{"formula": "Ti2CO", "sg": "Fd-3m", "xc": "r²SCAN", "rigidity modulus [GPa]": 153, "Young's modulus [GPa]": 379}
{"formula": "Th3SiC", "sg": "Cmcm", "xc": "GGA-PBEsol", "rigidity modulus [GPa]": 43, "Young's modulus [GPa]": 111}
{"formula": "osmium rhodium germanide OsRh31Ge16", "sg": "Pm", "xc": "r²SCAN", "rigidity modulus [GPa]": 78, "Young's modulus [GPa]": 209}
{"formula": "calcium copper oxide CaCu2O4", "sg": "P4/mnc", "xc": "r²SCAN", "rigidity modulus [GPa]": 23, "Young's modulus [GPa]": 63}
{"formula": "nickel aluminum germanide Ni3Al2Ge2", "sg": "R-3m", "xc": "GGA-PBEsol", "rigidity modulus [GPa]": 39, "Young's modulus [GPa]": 108}
{"formula": "Ba-Pd-In compound BaPdIn2", "sg": "Cmcm", "xc": "r²SCAN", "rigidity modulus [GPa]": 22, "Young's modulus [GPa]": 56}
{"formula": "Co-Ir compound Co5Ir4", "sg": "Cmcm", "xc": "r²SCAN", "rigidity modulus [GPa]": 147, "Young's modulus [GPa]": 374}
{"formula": "actinium nickel carbide AcNiC2", "sg": "Pmc21", "xc": "r²SCAN", "rigidity modulus [GPa]": 76, "Young's modulus [GPa]": 190}